Relaxed structures from a DFT study of these cases:
- an O vacancy with added 2 H near the interface of SiO2 on Si(001) (model 3)
- an O vacancy near the interface of SiO2 on Si(001) (model 3)

They can include metastable forms and reference structures, such as a clean host or a free molecule. Learned potentials proposed many of the starting structures, and made any amorphous part.

A periodic cell (H8O68Si133), relaxed in r2SCAN:
209
Lattice="10.8886 0 0 0 10.8886 0 0.5359 0.1607 30.0152" pbc="T T T"
O 2.818 8.191 0.145
O 8.325 2.706 0.24
Si 4.402 4.109 0.632
Si 1.662 7.102 0.601
Si 3.936 9.314 0.62
Si 1.29 1.286 0.711
Si 9.144 9.099 0.739
Si 7.253 1.566 0.769
Si 9.44 3.775 0.827
Si 7.456 7.378 0.759
Si 2.823 5.412 1.844
Si 5.583 8.209 1.935
Si 2.837 0.036 1.962
Si 8.33 5.521 1.958
Si 0.096 8.209 1.962
Si 5.681 2.773 2.052
Si 8.305 10.845 2.09
Si 0.051 2.62 2.17
Si 4.234 1.385 3.321
Si 1.495 4.087 3.317
Si 4.228 6.762 3.256
Si 1.463 9.569 3.338
Si 6.993 4.166 3.39
Si 9.721 6.79 3.368
Si 6.847 9.565 3.402
Si 9.638 1.266 3.511
Si 2.86 8.154 4.627
Si 2.864 2.737 4.685
Si 8.301 2.739 4.75
Si 0.168 5.434 4.729
Si 5.569 5.469 4.713
Si 8.286 8.166 4.683
Si 5.538 0.041 4.758
Si 0.154 10.847 4.809
Si 1.511 1.375 6.086
Si 6.923 1.394 6.099
Si 4.224 4.09 6.064
Si 9.689 4.076 6.092
Si 1.527 6.816 6.056
Si 6.937 6.823 6.076
Si 4.181 9.517 6.055
Si 9.639 9.494 6.1
Si 8.305 5.44 7.422
Si 2.876 5.455 7.426
Si 0.138 8.145 7.429
Si 5.566 8.186 7.428
Si 2.846 10.883 7.435
Si 8.294 10.9 7.436
Si 0.146 2.716 7.457
Si 5.572 2.744 7.45
Si 4.211 1.365 8.781
Si 9.655 1.359 8.817
Si 1.527 4.08 8.786
Si 6.952 4.092 8.807
Si 4.224 6.814 8.806
Si 9.675 6.783 8.785
Si 1.477 9.525 8.794
Si 6.92 9.554 8.793
Si 11.052 5.423 10.13
Si 8.293 8.16 10.102
Si 2.88 2.723 10.157
Si 8.294 2.724 10.187
Si 5.596 5.454 10.162
Si 2.846 8.178 10.158
Si 5.558 10.922 10.155
Si 11.016 10.879 10.169
Si 1.524 1.35 11.506
Si 4.253 4.08 11.527
Si 9.715 4.078 11.508
Si 1.503 6.778 11.507
Si 6.961 6.824 11.507
Si 9.623 9.498 11.485
Si 4.203 9.561 11.512
Si 6.88 1.394 11.554
Si 8.362 5.466 12.832
Si 10.962 8.098 12.825
Si 5.581 8.203 12.835
Si 8.217 10.834 12.818
Si 11.072 2.703 12.861
Si 2.911 5.449 12.87
Si 2.857 10.902 12.915
Si 5.56 2.773 12.993
Si 9.615 1.3 14.071
Si 1.444 9.434 14.127
Si 1.554 4.092 14.221
Si 4.272 6.855 14.221
Si 7.044 4.19 14.256
Si 9.635 6.803 14.296
Si 6.877 9.525 14.275
Si 4.155 1.389 14.366
Si 10.902 10.747 15.397
Si 8.378 2.677 15.502
Si 2.813 8.153 15.522
Si 11.059 5.414 15.56
Si 5.819 5.742 15.609
Si 2.984 2.968 15.748
Si 8.246 8.176 15.655
Si 5.567 10.919 15.687
O 1.057 0.906 16.116
H 5.822 2.828 16.169
Si 4.889 3.928 16.587
Si 10.084 3.665 16.761
Si 7.269 1.171 16.941
Si 1.706 6.589 16.877
Si 4.003 9.615 16.889
Si 9.401 9.749 16.909
Si 0.789 2.036 17.25
O 2.287 2.686 17.251
Si 6.907 7.089 17.282
H 2.747 5.635 17.355
O 8.351 10.909 17.406
H 3.081 10.53 17.622
H 9.672 4.069 18.115
O 5.099 3.964 18.217
O 1.039 7.27 18.206
O 6.865 1.956 18.325
O 9.943 9.018 18.276
Si 5.365 8.515 18.392
O 11.182 1.228 18.561
Si 6.391 3.354 18.992
O 7.616 4.425 19.022
O 9.556 6.449 18.989
Si 10.593 7.706 18.984
Si 7.992 6.009 19.18
O 5.974 9.798 19.249
O 4.735 7.501 19.533
Si 10.915 1.231 20.151
O 9.327 1.168 20.515
O 5.886 3.075 20.48
O 11.031 8.132 20.481
O 0.674 2.594 20.695
Si 5.653 10.375 20.737
O 4.665 0.763 20.803
O 7.712 6.345 20.76
O 0.704 10.772 20.76
O 3.27 2.942 21.047
Si 4.545 7.647 21.143
Si 4.723 2.308 21.292
O 1.595 4.949 21.407
Si 10.944 9.441 21.427
O 7.044 10.859 21.375
O 3.017 7.259 21.496
Si 8.594 0.251 21.646
Si 1.79 3.332 21.588
O 4.927 9.171 21.554
O 9.369 9.721 21.703
O 5.488 6.644 21.979
Si 6.99 6.1 22.197
Si 2.32 6.062 22.33
O 6.978 4.539 22.659
O 5.198 2.495 22.834
O 0.813 9.164 22.819
O 8.721 0.998 23.064
O 1.522 2.819 23.093
O 3.467 5.241 23.125
O 1.328 6.674 23.442
O 7.667 6.961 23.391
Si 6.199 3.493 23.636
H 1.98 3.229 23.835
Si 0.655 8.043 23.971
O 9.998 7.735 24.228
Si 8.085 1.211 24.525
O 7.205 2.571 24.5
O 5.338 4.375 24.686
Si 3.913 5.122 24.663
Si 8.57 7.211 24.709
O 7.185 10.796 24.924
O 2.744 4.202 25.319
O 4.027 6.58 25.336
O 1.324 8.563 25.33
O 9.32 1.419 25.546
O 8.725 5.807 25.518
O 7.961 8.36 25.685
O 5.44 8.823 25.727
H 2.798 10.568 25.808
Si 6.886 9.55 25.927
O 0.756 2.685 26.168
Si 4.539 7.661 26.43
Si 2.131 9.423 26.437
Si 2.035 3.561 26.621
Si 10.156 2.231 26.658
O 9.354 3.606 26.994
Si 8.969 5.185 26.994
O 3.25 8.409 27.069
O 3.12 2.607 27.339
O 5.291 4.146 27.424
O 6.936 10.176 27.427
O 5.396 6.828 27.536
O 1.637 4.781 27.593
O 1.103 9.974 27.561
O 5.379 1.44 27.736
O 10.185 6.027 27.692
O 7.602 5.362 27.831
O 10.355 1.197 27.897
Si 4.572 2.811 28.016
Si 6.019 5.44 28.102
Si 6.155 0.225 28.491
Si 0.58 5.527 28.556
Si 11.024 10.768 28.583
O 9.916 9.737 29.176
O 1.376 6.729 29.287
H 7.705 7.305 29.34
O 5.098 10.185 29.295
O 7.214 0.922 29.484
O 4.418 3.102 29.604
O 10.915 4.444 29.61
H 2.341 2.377 29.719
O 5.763 5.353 29.708
O 0.95 0.328 29.903

A periodic cell (H8O68Si133, charge +2), relaxed in r2SCAN:
209
Lattice="10.8886 0 0 0 10.8886 0 0.5359 0.1607 30.0152" pbc="T T T"
O 2.814 8.185 0.147
O 8.323 2.702 0.237
Si 4.392 4.103 0.631
Si 1.658 7.095 0.593
Si 3.932 9.308 0.617
Si 1.285 1.275 0.706
Si 9.134 9.093 0.736
Si 7.249 1.562 0.76
Si 9.441 3.77 0.815
Si 7.449 7.37 0.758
Si 2.817 5.409 1.846
Si 5.577 8.203 1.935
Si 2.833 0.029 1.961
Si 5.676 2.766 2.048
Si 8.328 5.513 1.954
Si 0.089 8.203 1.956
Si 8.298 10.841 2.086
Si 0.049 2.615 2.165
Si 4.229 1.381 3.319
Si 1.489 4.082 3.315
Si 4.222 6.758 3.256
Si 1.457 9.562 3.335
Si 6.986 4.16 3.387
Si 9.716 6.786 3.365
Si 6.841 9.561 3.399
Si 9.632 1.262 3.506
Si 2.853 8.149 4.626
Si 2.859 2.734 4.684
Si 8.295 2.733 4.747
Si 0.163 5.43 4.728
Si 5.562 5.464 4.714
Si 8.281 8.163 4.679
Si 5.533 0.036 4.756
Si 0.147 10.843 4.806
Si 1.506 1.371 6.082
Si 6.918 1.388 6.098
Si 4.213 4.088 6.069
Si 9.682 4.072 6.088
Si 1.522 6.811 6.056
Si 6.933 6.82 6.073
Si 4.176 9.513 6.052
Si 9.633 9.491 6.1
Si 5.566 2.738 7.447
Si 8.301 5.438 7.419
Si 2.864 5.454 7.437
Si 0.133 8.14 7.426
Si 5.562 8.183 7.427
Si 2.842 10.879 7.432
Si 8.288 10.895 7.441
Si 0.142 2.713 7.455
Si 4.205 1.36 8.779
Si 9.653 1.358 8.817
Si 1.509 4.077 8.797
Si 6.945 4.09 8.799
Si 4.221 6.818 8.81
Si 9.671 6.779 8.785
Si 1.474 9.519 8.79
Si 6.913 9.546 8.799
Si 8.291 8.149 10.107
Si 2.876 2.719 10.156
Si 8.289 2.73 10.18
Si 5.595 5.45 10.16
Si 11.03 5.421 10.152
Si 2.842 8.181 10.167
Si 5.548 10.918 10.159
Si 11.017 10.872 10.164
Si 1.518 1.347 11.501
Si 6.881 1.396 11.538
Si 4.246 4.084 11.523
Si 9.678 4.082 11.537
Si 1.503 6.774 11.513
Si 6.962 6.809 11.515
Si 9.623 9.495 11.479
Si 4.193 9.567 11.531
Si 11.056 2.693 12.845
Si 10.965 8.094 12.825
Si 5.588 8.195 12.826
Si 8.217 10.841 12.799
Si 2.908 5.44 12.885
Si 8.321 5.458 12.908
Si 2.85 10.922 12.942
Si 5.562 2.779 12.977
Si 9.615 1.295 14.059
Si 1.421 9.446 14.133
Si 1.551 4.053 14.212
Si 4.293 6.839 14.226
Si 6.891 9.522 14.24
Si 6.992 4.142 14.333
Si 9.643 6.822 14.317
Si 4.21 1.405 14.367
Si 10.91 10.782 15.414
Si 8.402 2.667 15.513
Si 2.87 8.204 15.506
Si 11.04 5.351 15.566
Si 2.993 2.931 15.748
Si 5.856 5.771 15.708
Si 8.283 8.242 15.651
Si 5.578 10.892 15.654
O 1.091 0.957 16.088
Si 4.239 4.593 16.737
Si 10.085 3.64 16.833
Si 1.606 6.713 16.76
Si 7.259 1.151 16.867
Si 3.998 9.668 16.912
Si 9.415 9.809 16.94
H 3.033 5.596 17.182
Si 0.818 2.025 17.279
O 2.336 2.662 17.299
Si 6.93 7.216 17.285
O 8.335 10.948 17.468
H 3.057 10.598 17.596
O 6.634 2.072 18.092
H 9.67 4.041 18.189
O 1.063 7.236 18.188
O 4.792 4.018 18.344
O 9.987 9.021 18.264
Si 5.361 8.581 18.411
O 11.203 1.174 18.553
O 7.462 4.537 18.803
Si 6.356 3.396 18.925
H 4.077 3.743 18.97
O 9.562 6.453 18.951
Si 10.606 7.705 18.987
Si 7.976 6.087 19.14
O 5.979 9.855 19.256
O 4.745 7.536 19.529
Si 10.963 1.223 20.157
O 5.938 3.069 20.409
O 9.378 1.211 20.538
O 11.064 8.121 20.469
O 0.779 2.593 20.619
O 7.729 6.28 20.732
O 4.662 0.789 20.798
O 3.377 3.071 20.778
Si 5.674 10.41 20.758
O 0.735 10.761 20.765
Si 4.566 7.673 21.154
Si 4.75 2.335 21.254
O 1.646 4.963 21.382
Si 10.954 9.434 21.428
O 7.065 10.939 21.35
Si 1.902 3.354 21.488
O 3.039 7.278 21.493
Si 8.626 0.27 21.649
O 4.962 9.195 21.561
O 9.368 9.719 21.629
O 5.522 6.654 21.943
Si 7.013 6.092 22.195
Si 2.344 6.081 22.341
O 6.976 4.53 22.634
O 5.154 2.565 22.785
O 0.797 9.159 22.822
O 1.837 2.713 22.954
O 8.767 0.963 23.084
O 3.495 5.263 23.122
O 1.323 6.677 23.421
O 7.702 6.953 23.366
Si 6.194 3.505 23.634
H 2.16 3.166 23.744
Si 0.656 8.041 23.988
O 10.003 7.73 24.242
O 7.182 2.532 24.442
Si 8.081 1.184 24.53
O 5.344 4.383 24.684
Si 3.909 5.12 24.678
Si 8.573 7.202 24.719
O 7.172 10.773 24.9
O 2.736 4.17 25.278
O 1.348 8.562 25.324
O 4.005 6.569 25.357
O 8.715 5.793 25.515
O 9.291 1.417 25.565
O 7.946 8.35 25.675
O 5.426 8.808 25.716
H 2.799 10.574 25.825
Si 6.868 9.538 25.924
O 0.74 2.673 26.138
Si 4.528 7.658 26.446
Si 2.133 9.427 26.451
Si 2.017 3.55 26.598
Si 10.147 2.227 26.667
O 9.351 3.605 26.996
Si 8.961 5.182 27.001
O 3.246 8.411 27.085
O 3.104 2.61 27.329
O 5.27 4.149 27.42
O 6.919 10.181 27.413
O 1.614 4.785 27.547
O 5.392 6.828 27.543
O 1.087 9.966 27.559
O 5.363 1.44 27.734
O 10.171 6.031 27.694
O 7.59 5.354 27.828
O 10.358 1.198 27.904
Si 4.553 2.811 28.014
Si 6.009 5.435 28.106
Si 6.143 0.227 28.486
Si 0.576 5.523 28.542
Si 11.015 10.762 28.588
O 9.901 9.734 29.176
O 1.383 6.714 29.277
H 7.695 7.294 29.341
O 5.094 10.181 29.294
O 7.208 0.921 29.476
O 4.4 3.102 29.602
O 10.918 4.434 29.597
H 2.33 2.363 29.71
O 5.757 5.346 29.712
O 0.943 0.312 29.91

A periodic cell (H8O68Si133, charge +2), relaxed in r2SCAN:
209
Lattice="10.8886 0 0 0 10.8886 0 0.5359 0.1607 30.0152" pbc="T T T"
O 2.811 8.187 0.149
O 8.317 2.698 0.239
Si 4.396 4.103 0.627
Si 1.657 7.095 0.598
Si 3.933 9.309 0.611
Si 1.283 1.277 0.71
Si 9.135 9.09 0.736
Si 7.247 1.555 0.761
Si 9.433 3.766 0.819
Si 7.446 7.369 0.758
Si 2.814 5.405 1.843
Si 5.572 8.201 1.933
Si 2.831 0.027 1.959
Si 5.671 2.762 2.048
Si 8.318 5.51 1.956
Si 0.086 8.2 1.961
Si 8.295 10.836 2.089
Si 0.039 2.611 2.169
Si 4.222 1.378 3.32
Si 1.48 4.08 3.312
Si 4.214 6.756 3.254
Si 1.452 9.563 3.337
Si 6.976 4.157 3.39
Si 9.707 6.782 3.366
Si 6.833 9.558 3.399
Si 9.624 1.26 3.511
Si 2.843 8.145 4.627
Si 2.843 2.728 4.68
Si 0.151 5.423 4.727
Si 5.547 5.461 4.715
Si 8.269 8.157 4.678
Si 5.522 0.03 4.756
Si 8.282 2.729 4.751
Si 0.139 10.84 4.808
Si 1.493 1.37 6.088
Si 6.904 1.382 6.101
Si 4.191 4.085 6.063
Si 9.668 4.07 6.092
Si 1.505 6.806 6.054
Si 6.918 6.816 6.074
Si 4.164 9.508 6.056
Si 9.62 9.487 6.096
Si 5.54 2.735 7.438
Si 2.84 5.444 7.436
Si 8.282 5.434 7.421
Si 11.002 8.134 7.423
Si 5.547 8.176 7.432
Si 2.826 10.872 7.435
Si 8.274 10.884 7.439
Si 11.012 2.71 7.461
Si 9.632 1.349 8.817
Si 4.188 1.358 8.779
Si 1.481 4.078 8.81
Si 6.913 4.085 8.79
Si 4.199 6.803 8.805
Si 9.646 6.784 8.787
Si 1.455 9.507 8.787
Si 6.903 9.538 8.804
Si 8.268 8.14 10.128
Si 2.852 2.712 10.158
Si 8.243 2.713 10.162
Si 5.569 5.442 10.163
Si 10.993 5.429 10.159
Si 2.819 8.16 10.158
Si 5.541 10.92 10.152
Si 10.994 10.855 10.16
Si 1.493 1.332 11.496
Si 4.222 4.071 11.529
Si 9.595 4.092 11.504
Si 1.473 6.776 11.524
Si 6.921 6.801 11.532
Si 4.193 9.546 11.493
Si 9.603 9.496 11.496
Si 6.86 1.389 11.558
Si 10.975 2.694 12.769
Si 10.944 8.107 12.847
Si 5.563 8.207 12.839
Si 8.198 10.836 12.831
Si 2.883 5.432 12.88
Si 8.244 5.423 12.929
Si 2.858 10.883 12.9
Si 5.538 2.772 12.997
Si 9.575 1.34 14.078
Si 1.468 4.026 14.129
Si 1.452 9.449 14.148
Si 4.233 6.871 14.211
Si 9.606 6.785 14.281
Si 6.882 9.516 14.282
Si 4.257 1.308 14.361
Si 6.919 4.123 14.414
Si 10.971 10.868 15.358
Si 2.507 2.394 15.49
Si 10.999 5.338 15.513
Si 8.347 2.641 15.604
Si 2.822 8.166 15.56
Si 8.297 8.204 15.641
Si 5.684 5.759 15.689
Si 5.603 10.865 15.766
O 1.181 1.215 15.979
Si 1.635 6.545 16.772
Si 10.029 3.706 16.857
Si 9.541 9.75 16.896
Si 7.336 1.071 17.038
H 2.751 5.373 16.978
Si 3.983 9.62 16.959
O 2.377 2.83 17.126
Si 6.908 7.176 17.283
Si 0.84 2.216 17.357
Si 4.426 4.937 17.432
O 8.456 10.837 17.464
H 3.034 10.571 17.611
O 5.166 3.548 17.821
H 9.68 4.132 18.218
O 1.107 6.997 18.24
O 10.198 8.941 18.15
O 6.99 1.849 18.433
O 0.456 1.216 18.543
Si 5.398 8.592 18.46
H 4.164 5.677 18.677
O 7.504 4.469 18.833
Si 6.395 3.279 18.882
O 9.53 6.456 18.95
Si 10.674 7.614 18.969
Si 7.955 6.024 19.144
O 6.032 9.881 19.256
O 4.822 7.592 19.62
Si 10.99 1.234 20.155
O 5.78 3.229 20.346
O 11.106 8.104 20.436
O 9.399 1.184 20.482
O 0.708 2.637 20.638
O 4.699 0.849 20.713
O 7.686 6.287 20.719
Si 5.695 10.47 20.747
O 0.757 10.756 20.73
O 3.252 2.994 20.999
Si 4.714 2.385 21.232
Si 4.604 7.741 21.235
O 1.623 5.017 21.392
Si 10.97 9.421 21.385
O 7.085 10.973 21.359
O 3.078 7.314 21.537
Si 8.653 0.262 21.618
Si 1.79 3.396 21.577
O 4.967 9.285 21.585
O 9.38 9.701 21.561
O 5.562 6.754 22.061
Si 7.037 6.116 22.214
Si 2.366 6.102 22.353
O 6.983 4.555 22.643
O 5.23 2.528 22.748
O 0.791 9.161 22.791
O 8.833 0.931 23.062
O 1.501 2.86 23.061
O 3.505 5.244 23.115
O 7.816 6.955 23.346
O 1.373 6.707 23.459
Si 6.224 3.486 23.613
H 1.92 3.256 23.834
Si 0.703 8.079 23.994
O 10.069 7.754 24.33
O 7.242 2.528 24.408
Si 8.128 1.174 24.501
O 5.348 4.327 24.677
Si 3.932 5.099 24.667
Si 8.626 7.205 24.733
O 7.211 10.768 24.885
O 2.741 4.188 25.295
O 4.057 6.551 25.342
O 1.435 8.67 25.279
O 9.33 1.405 25.547
O 8.735 5.788 25.521
O 7.96 8.341 25.677
O 5.446 8.81 25.704
Si 6.89 9.538 25.91
H 2.891 10.629 25.942
O 0.761 2.675 26.15
Si 4.56 7.648 26.432
Si 2.192 9.455 26.475
Si 2.037 3.553 26.611
Si 10.168 2.218 26.659
O 9.364 3.589 26.995
Si 8.977 5.167 27.002
O 3.274 8.388 27.081
O 3.123 2.604 27.329
O 5.287 4.148 27.422
O 6.93 10.18 27.402
O 5.425 6.827 27.537
O 1.636 4.773 27.58
O 1.113 9.945 27.579
O 5.381 1.44 27.735
O 10.187 6.018 27.695
O 7.611 5.338 27.84
O 10.374 1.183 27.894
Si 4.571 2.809 28.012
Si 6.028 5.432 28.106
Si 6.154 0.218 28.479
Si 0.584 5.516 28.552
Si 11.029 10.752 28.587
O 9.91 9.728 29.178
O 1.379 6.716 29.287
H 7.692 7.295 29.341
O 5.098 10.175 29.287
O 7.214 0.904 29.482
O 4.409 3.098 29.601
O 10.918 4.434 29.612
H 2.332 2.371 29.72
O 5.764 5.346 29.712
O 0.944 0.312 29.915

A periodic cell (H8O68Si133, charge +2), relaxed in r2SCAN:
209
Lattice="10.8886 0 0 0 10.8886 0 0.5359 0.1607 30.0152" pbc="T T T"
O 2.801 8.192 0.163
O 8.319 2.695 0.254
Si 4.387 4.096 0.596
Si 1.646 7.094 0.579
Si 3.923 9.315 0.61
Si 1.27 1.272 0.682
Si 7.24 1.553 0.746
Si 7.433 7.365 0.743
Si 9.123 9.09 0.713
Si 9.435 3.771 0.812
Si 2.815 5.405 1.849
Si 5.57 8.203 1.941
Si 2.816 0.035 1.967
Si 5.659 2.762 2.048
Si 8.307 5.515 1.964
Si 0.073 8.205 1.964
Si 8.295 10.834 2.095
Si 0.052 2.614 2.168
Si 4.208 6.762 3.249
Si 4.217 1.381 3.319
Si 1.482 4.088 3.315
Si 1.443 9.565 3.327
Si 6.965 4.158 3.38
Si 9.7 6.787 3.366
Si 6.833 9.561 3.402
Si 9.623 1.271 3.497
Si 2.84 8.153 4.647
Si 2.848 2.737 4.703
Si 0.151 5.434 4.741
Si 5.548 5.472 4.729
Si 8.271 8.163 4.704
Si 5.522 0.041 4.771
Si 8.278 2.739 4.766
Si 0.134 10.843 4.82
Si 1.492 1.372 6.088
Si 6.905 1.39 6.111
Si 4.202 4.096 6.074
Si 9.669 4.078 6.097
Si 1.504 6.816 6.066
Si 6.919 6.82 6.085
Si 4.165 9.519 6.063
Si 9.623 9.495 6.111
Si 11.015 2.715 7.481
Si 5.554 2.752 7.478
Si 8.288 5.441 7.451
Si 2.848 5.46 7.462
Si 11.013 8.147 7.463
Si 5.546 8.186 7.455
Si 2.83 10.885 7.463
Si 8.277 10.897 7.47
Si 4.189 1.377 8.799
Si 9.642 1.359 8.838
Si 1.496 4.081 8.811
Si 6.935 4.096 8.831
Si 4.203 6.822 8.828
Si 9.653 6.787 8.809
Si 1.465 9.529 8.819
Si 6.9 9.548 8.816
Si 2.859 2.735 10.201
Si 8.278 2.721 10.225
Si 11.015 5.422 10.181
Si 5.572 5.459 10.201
Si 2.836 8.191 10.21
Si 8.268 8.153 10.151
Si 5.543 10.934 10.184
Si 11.008 10.886 10.213
Si 1.51 1.365 11.548
Si 1.493 6.771 11.528
Si 9.605 9.505 11.51
Si 4.193 9.595 11.549
Si 6.861 1.399 11.584
Si 4.236 4.086 11.566
Si 9.671 4.074 11.561
Si 6.926 6.821 11.553
Si 10.948 8.095 12.84
Si 11.055 2.715 12.928
Si 8.272 5.419 12.915
Si 2.898 5.458 12.925
Si 5.57 8.239 12.887
Si 8.203 10.843 12.864
Si 5.545 2.773 13.047
Si 2.873 10.955 12.985
Si 9.579 1.322 14.123
Si 1.446 9.456 14.1
Si 4.248 6.898 14.249
Si 1.567 4.081 14.279
Si 9.6 6.777 14.268
Si 6.878 9.546 14.337
Si 6.949 4.154 14.396
Si 4.193 1.433 14.476
Si 10.912 10.742 15.386
Si 11.002 5.406 15.545
Si 2.784 8.21 15.54
Si 8.336 2.646 15.626
Si 5.723 5.771 15.7
Si 8.264 8.137 15.654
Si 5.591 10.933 15.807
Si 3.031 3.028 15.877
O 1.067 0.894 16.106
Si 10.095 3.656 16.792
Si 1.642 6.609 16.808
Si 4.008 9.603 16.945
Si 9.503 9.637 16.885
Si 4.541 4.359 17.028
H 2.691 5.591 17.038
Si 7.37 1.059 17.108
Si 0.778 1.994 17.268
O 2.278 2.628 17.322
Si 6.954 7.059 17.29
O 8.43 10.749 17.399
O 5.785 3.386 17.501
H 3.106 10.498 17.726
H 9.771 4.072 18.165
O 10.108 8.913 18.212
H 3.976 4.871 18.297
O 1.132 7.106 18.273
Si 5.418 8.48 18.403
O 11.118 1.179 18.545
O 7.23 1.725 18.605
Si 6.612 3.199 18.88
O 9.6 6.406 19.013
Si 10.682 7.619 19.012
O 7.72 4.372 19.064
Si 8.039 5.968 19.196
O 6.045 9.764 19.231
O 4.771 7.472 19.529
Si 10.875 1.207 20.149
O 5.64 3.233 20.149
O 9.299 1.129 20.535
O 11.101 8.096 20.49
O 4.713 0.806 20.614
O 0.605 2.599 20.648
O 7.692 6.375 20.733
Si 5.657 10.388 20.691
O 0.691 10.759 20.753
O 3.18 2.897 20.988
Si 4.677 2.35 21.107
Si 4.53 7.668 21.133
O 1.562 4.951 21.373
Si 10.948 9.418 21.416
O 7.019 10.831 21.414
Si 1.723 3.329 21.549
O 3.007 7.248 21.457
O 4.849 9.221 21.485
Si 8.585 0.179 21.647
O 9.353 9.643 21.627
O 5.492 6.716 22.006
Si 6.984 6.131 22.179
Si 2.303 6.056 22.295
O 5.257 2.512 22.61
O 6.966 4.557 22.584
O 0.787 9.172 22.827
O 8.773 0.869 23.087
O 1.449 2.823 23.055
O 3.452 5.225 23.079
O 1.333 6.677 23.421
O 7.687 6.954 23.38
Si 6.196 3.47 23.519
H 1.911 3.227 23.796
Si 0.656 8.037 23.967
O 10.009 7.713 24.257
O 7.198 2.53 24.369
Si 8.072 1.176 24.497
O 5.304 4.282 24.604
Si 3.908 5.082 24.611
Si 8.571 7.2 24.709
O 7.149 10.79 24.934
O 2.725 4.19 25.287
O 4.061 6.524 25.314
O 1.335 8.56 25.321
O 8.703 5.792 25.523
O 9.27 1.425 25.557
O 7.953 8.348 25.682
O 5.426 8.799 25.711
H 2.82 10.553 25.846
Si 6.868 9.528 25.915
O 0.741 2.668 26.145
Si 4.537 7.624 26.403
Si 2.143 9.396 26.438
Si 10.142 2.221 26.643
Si 2.02 3.547 26.585
O 9.361 3.6 27.015
Si 8.962 5.175 26.992
O 3.247 8.357 27.06
O 3.108 2.6 27.317
O 5.292 4.133 27.407
O 6.913 10.142 27.429
O 5.399 6.815 27.529
O 1.623 4.758 27.578
O 1.117 9.936 27.581
O 5.371 1.43 27.728
O 10.173 6.026 27.695
O 10.36 1.181 27.884
O 7.605 5.343 27.854
Si 4.558 2.801 27.984
Si 6.018 5.428 28.082
Si 6.143 0.212 28.468
Si 0.574 5.517 28.53
Si 11.021 10.75 28.561
O 9.899 9.726 29.164
O 1.376 6.715 29.275
H 7.671 7.287 29.33
O 5.082 10.193 29.302
O 7.204 0.906 29.476
O 4.395 3.092 29.583
O 10.914 4.453 29.618
H 2.322 2.357 29.687
O 5.75 5.343 29.698
O 0.918 0.307 29.912
